Compound, Case, Method, Remark, Result
the reaction Rh(C2H4)2(acac)* → Rh(CH3C(O)CHC(CH2)O)(C2H4)2* + H* on Rh(211) precovered with 7.9 NH per nm², "1.78 nm² cell, acac: acetylacetonate", rev-vdW-DF2, this method missed its lab check on clean surfaces' barriers, activation barrier from the adsorbed reactant 1.33 eV; energy of the transition state relative to the gas-phase reactant 0.08 eV
CHOH* dissociation to COH* and H* on C54-phase TiSi2(131) with mixed Si/Ti termination (indexed with a < b < c), -, rev-vdW-DF2, this method missed its lab check, activation barrier from the adsorbed reactant 0.86 eV
reaction Co(acac)3* → Co(acac)2* + acac* on Si-terminated CoSi2(111) precovered with 16.1 Si per nm², "1.49 nm² cell, acac: acetylacetonate", rev-vdW-DF2, "this method missed its lab check on clean surfaces' barriers; the barrier may be far too high, as the path may not begin at the reactant's lowest pose; DFT didn't follow the whole path", activation barrier from the adsorbed reactant 1.73 eV; energy of the transition state relative to the gas-phase reactant 0.05 eV
CH3C(CH2)NH2(a) → CH2C(CH2)NH2(a) + H(a) on the Al-terminated (100) face of NiAl, -, RPBE//rev-vdW-DF2, a much lower path may exist, activation barrier from the adsorbed reactant 1.28 eV; energy of the transition state relative to the gas-phase reactant -0.30 eV
reaction MoHCp(CO)3* → MoH(CO)3* + (Cp)* on Mo(110) precovered with 11.4 O per nm², 1.75 nm² cell, RPBE//rev-vdW-DF2, "a bond is so stretched that an adsorbate may be little more than its pieces; it may split as it lands; the layer has a lower arrangement that the search missed; the barrier may be far too high, as the path may not begin at the reactant's lowest pose; the layer rearranges into a higher form than its reference, and a lower one may exist; DFT didn't follow the whole path", activation barrier from the adsorbed reactant 4.65 eV
CH3OH(ads) → CH3O(ads) + H(ads) on Ir(211) at a F precoverage of 12.8 nm⁻², 1.09 nm² cell, rev-vdW-DF2, "this method missed its lab check on clean surfaces' barriers; the barrier may be far too high, as the path may not begin at the reactant's lowest pose", "activation barrier from the adsorbed reactant 1.84 eV; energy of the transition state less that on the clean surface, both relative to the gas 0.55 eV"
surface dissociation step CH3NCH* + * → CH3NC* + H* on Al/Ru-terminated RuAl(110), -, optB88-vdW//rev-vdW-DF2, the same calculation in rev-vdW-DF2 missed its lab check, activation barrier from the adsorbed reactant 0.76 eV
decomposition of surface-bound C2H6 to 2 surface-bound CH3 fragments on the W(110) facet, -, rev-vdW-DF2, "this method missed its lab check; only an estimate, as no saddle converged", activation barrier from the adsorbed reactant 1.41 eV; energy of the transition state relative to the gas-phase reactant 1.17 eV
SiH4* → SiH3* + H* on Co/Si-terminated CoSi(100) with 2.6 acac per nm², "1.56 nm² cell, acac: acetylacetonate", RPBE//rev-vdW-DF2, "the barrier may be too high, as the path starts above the reactants' lowest state", activation barrier from the adsorbed reactant 0.56 eV; reverse activation barrier from the separately adsorbed products 0.05 eV
MoF5* → MoF4* + F* over Si-terminated tetragonal MoSi2(112) in the presence of 6.5 CH3 per nm², 1.24 nm² cell, r2SCAN+rVV10//rev-vdW-DF2, "the same calculation in rev-vdW-DF2 missed its lab check on clean surfaces' barriers; the surface itself rearranges; the layer rearranges into a higher form than its reference, and a lower one may exist; the layer has a lower arrangement that the search missed; the saddle has no imaginary mode on a rigid slab; may include a further rebuilding of the surface", activation barrier from the adsorbed reactant 1.00 eV
Ru(acac)3(ads) → Ru(CH3C(O)CHC(CH2)O)(acac)2(ads) + H(ads) on CO-precovered Ru(0001) (5.7 CO/nm²), "1.59 nm² cell, acac: acetylacetonate", optB88-vdW//rev-vdW-DF2, the same calculation in rev-vdW-DF2 missed its lab check on clean surfaces' barriers, "activation barrier from the adsorbed reactant 0.34 eV; energy of the transition state less that on the clean surface, both relative to the gas 0.24 eV"
reaction Ti(HCl)(NH2)CpCl* → Ti(NH2)CpCl* + HCl* on N/Ti-terminated TiN(100), -, rev-vdW-DF2, "this method missed its lab check; close to its periodic image, so may depend on the cell's size; a reactant or product has no intact minimum", activation barrier from the adsorbed reactant 0.12 eV
adsorbed AlH2 → adsorbed AlH + adsorbed H on θ-CuAl2(101) with Al/Cu termination, -, optB88-vdW//rev-vdW-DF2, the same calculation in rev-vdW-DF2 missed its lab check, activation barrier from the adsorbed reactant 0.40 eV
reaction Ni(tmeda)Cl2* → NiCl2* + tmeda* on Ni/Si-terminated NiSi(111) precovered with 7.8 Ni per nm², "1.54 nm² cell, tmeda: tetramethylethylenediamine", optB88-vdW//rev-vdW-DF2, "the same calculation in rev-vdW-DF2 missed its lab check on clean surfaces' barriers; an adsorbed state may be short-lived; it may split as it lands; the path may rise further; only an estimate, as no saddle converged", activation barrier from the adsorbed reactant 0.40 eV
the reaction CH3C(O)O* → CH2C(O)O* + H* on Pt(111), -, RPBE//rev-vdW-DF2, -, activation barrier from the adsorbed reactant 1.87 eV
the reaction SiH2I* → SiHI* + H* on Si-terminated HfSi(210) (axes b < c < a), -, r2SCAN+rVV10//rev-vdW-DF2, "the same calculation in rev-vdW-DF2 missed its lab check; the barrier may be far too high, as the path may not begin at the reactant's lowest pose", activation barrier from the adsorbed reactant 0.44 eV
HCl* → Cl* + H* elementary step on the (110) facet of ZrAl3 in the D0₂₃ structure (Al termination), -, RPBE//rev-vdW-DF2, -, activation barrier from the adsorbed reactant 0.21 eV; energy of the transition state relative to the gas-phase reactant 0.17 eV
splitting of surface-bound SiH2I2 into adsorbed SiHI2 and one hydrogen adatom on the silicon-terminated (111) face of NiSi2 precovered with 15.6 nickel atoms per square nanometer, 1.15 nm² cell, r2SCAN+rVV10//rev-vdW-DF2, the same calculation in rev-vdW-DF2 missed its lab check on clean surfaces' barriers; an adsorbed state may be short-lived; it may split as it lands, activation barrier from the adsorbed reactant 0.09 eV
cleavage of one Cl atom from adsorbed SiH2Cl to form SiH2* and Cl* on the Sc/Si termination of ScSi(010) (axes chosen so that c < a < b), -, rev-vdW-DF2, this method missed its lab check, activation barrier from the adsorbed reactant 0.00 eV
Al(C2H5)2F(a) → Al(C2H5)2(a) + F(a) on the Al-terminated (10-11) face of Ni2Al3, -, r2SCAN+rVV10//rev-vdW-DF2, the same calculation in rev-vdW-DF2 missed its lab check, activation barrier from the adsorbed reactant 0.55 eV; energy of the transition state relative to the gas-phase reactant -1.50 eV
reaction Hf(N(CH3)2)Cp(NH)* → Hf(HN(CH3)2)CpN* on Hf/N-terminated HfN(100), -, optB88-vdW//rev-vdW-DF2, the same calculation in rev-vdW-DF2 missed its lab check, activation barrier from the adsorbed reactant 2.84 eV